[GFN1-xTB (tight binding)] Nb2SeS in Pmm2, no. 25, Pmm2 ordering, 25% unlike pairs: theoretical E_gap = 0.00 eV
[optB88-vdW] Ir7RhNi2 in P3m1, no. 156: theoretical E_gap = 0.00 eV
[HSE03] Ti12CO3N2 in Cmm2, no. 35, 5 GPa: theoretical E_gap = 0.00 eV
[WC] Ni4In3Sn2Sb in P3m1, -2.4% biaxial strain in the (0001) plane: theoretical E_gap = 0.00 eV
[HSE06+D3(BJ)] W2SnS6 in P3m1, no. 156: theoretical E_gap = 0.45 eV
[r2SCAN0] AgScS2O8 in C2/m, no. 12: theoretical E_gap = 6.29 eV
[DD-RSH-CAM+SOC] C28H32CdO9 in C2, no. 5, 1.5 GPa: theoretical E_gap = 5.14 eV
[r2SCANh] AgAlSiTe2Se2 in C2, no. 5, C2 ordering, 33% unlike pairs: theoretical E_gap = 2.12 eV
[r2SCAN-L] Y2CoWO6 in R-3, no spin: theoretical E_gap = 0.00 eV
[HSEsol] MgSc2Ir in P4/mmm, no. 123: theoretical E_gap = 0.00 eV
[evGW@r2SCAN] Au2HgSiSSe3 in Cm: theoretical E_gap = 1.17 eV
[HSE06] Ni2CoGaO6 in R3, no. 146, (0001) plane strained biaxially by +1%: theoretical E_gap = 1.76 eV
[PBEsol] Ag2CdSnTe4 in I-42m, +2% uniaxial strain along [001]: theoretical E_gap = 0.00 eV
[OFR2] double perovskite Sr2CaIrO6 (remark: not the ground state): theoretical E_gap = 0.00 eV
[r2SCAN] Y2Pt3Pd3 in Pmmm, no. 47, (001) plane strained biaxially by +1%: theoretical E_gap = 0.00 eV
[GLLB-SC] Zn5HgTe6 in P1, no. 1: theoretical E_gap = 0.29 eV
[r2SCAN] In3GaPAs3 in Cm, no. 8, (001) plane strained biaxially by +1%: theoretical E_gap = 0.20 eV
[HSE06] InS2 in P-3m1, no. 164: theoretical E_gap = 0.00 eV
[MS-PBEl] Ag2ZnSnS3Te in Cm, Cm order with 100% unlike pairs: theoretical E_gap = 0.20 eV
[HSEsol] LiYBr4 in P2/m: theoretical E_gap = 4.23 eV
[HSE06@PBE] NaTlGeF6 in F-43m, no. 216: theoretical E_gap = 6.46 eV
[BEEF-vdW] WC in I41/amd, no. 141, at the lattice parameters of WB: theoretical E_gap = 0.00 eV; vs experiment: unstrained WC (P-6m2): band gap 0 eV (a metal, no gap)
[HSE06] CoIr2Pd3 in R32, no. 155 (remark: doubtful: the cell isn't fully relaxed): theoretical E_gap = 0.00 eV
[HLE17] hexagonal InGaO3 in P63/mmc, no. 194: theoretical E_gap = 2.42 eV; vs experiment: InGaO3 (β-Ga2O3 type, C2/m): band gap 3.3 eV (approximate)
[HSE03] W2CoPtSi2 in R-3m: theoretical E_gap = 0.00 eV
[r2SCAN] Sr2Ca2As2Se in I4/mmm, no. 139, 1 GPa: theoretical E_gap = 1.03 eV
[r2SCAN+rVV10] WPd3Rh5 in Imm2: theoretical E_gap = 0.00 eV
[PBEsol] InAl2P2As in P3m1, no. 156: theoretical E_gap = 0.74 eV
[r2SCAN+SOC] GaCoF6 in R-3, no. 148, -1.5% uniaxial strain parallel to [0001] (remark: doubtful: so small a gap may close between the k-points): theoretical E_gap = 0.02 eV
[LDA] Sr4Zn in I4/mmm, no. 139, (100) plane strained biaxially by -1.2%: theoretical E_gap = 0.00 eV
[BEEF-vdW] Pb7SSe4Te2 in R-3m, no. 166: theoretical E_gap = 0.60 eV
[r2SCAN+SOC] ZrNbMo2Si2 in Pmn21, no. 31: theoretical E_gap = 0.00 eV